DFT results

Sr<sub>2</sub>RhAg (P4/mmm) by r2SCAN => width of hyperbolic range 0.00 eV, mean interband ε2 from 800 to 2500 nm 32
Er<sub>2</sub>Rh<sub>3</sub>Ge (R-3m) by r2SCAN => width of hyperbolic range 0.00 eV, mean interband ε2 from 800 to 2500 nm 35
La<sub>2</sub>RhAu (R-3m) by r2SCAN => width of hyperbolic range 0.00 eV, mean interband ε2 from 800 to 2500 nm 25
Ca<sub>2</sub>Ni<sub>2</sub>Al<sub>3</sub> (C2/m) by r2SCAN => width of hyperbolic range 0.00 eV, mean interband ε2 from 800 to 2500 nm 31
MgRhAs (P4/nmm) by r2SCAN => width of hyperbolic range 0.00 eV, mean interband ε2 from 800 to 2500 nm 28
Pt<sub>2</sub>NiSn (I4/mmm) by r2SCAN => width of hyperbolic range 0.00 eV, mean interband ε2 from 800 to 2500 nm 43
CaIr2Ge2 (P4/nmm) by r2SCAN => width of hyperbolic range 0.00 eV, mean interband ε2 from 800 to 2500 nm 37
Zr<sub>12</sub>IrIn<sub>3</sub> (P4/mmm) by r2SCAN => width of hyperbolic range 0.00 eV, mean interband ε2 from 800 to 2500 nm 54
Ca<sub>2</sub>Au<sub>2</sub>Sn<sub>3</sub> (C2/m) by r2SCAN => width of hyperbolic range 0.00 eV, mean interband ε2 from 800 to 2500 nm 37
Pd<sub>2</sub>Bi (Cmcm) by r2SCAN => width of hyperbolic range 0.00 eV, mean interband ε2 from 800 to 2500 nm 38
La6CuAu5 (Immm) by r2SCAN => width of hyperbolic range 0.00 eV, mean interband ε2 from 800 to 2500 nm 22
La<sub>5</sub>Mg<sub>4</sub>Zn<sub>4</sub> (I4/m) by r2SCAN => width of hyperbolic range 0.00 eV, mean interband ε2 from 800 to 2500 nm 49
Sc<sub>7</sub>Pd<sub>2</sub>Se<sub>2</sub> (Imm2) by r2SCAN => width of hyperbolic range 0.00 eV, mean interband ε2 from 800 to 2500 nm 29
Sr<sub>5</sub>Au<sub>4</sub>Ge (P4/mmm) by r2SCAN => width of hyperbolic range 0.00 eV, mean interband ε2 from 800 to 2500 nm 20
Mg5ZnSn4 (P4/mmm) by r2SCAN => width of hyperbolic range 0.00 eV, mean interband ε2 from 800 to 2500 nm 21
Ba<sub>2</sub>Rh<sub>2</sub>SnSi (P4mm) by r2SCAN+rVV10 => width of hyperbolic range 0.00 eV, mean interband ε2 from 800 to 2500 nm 23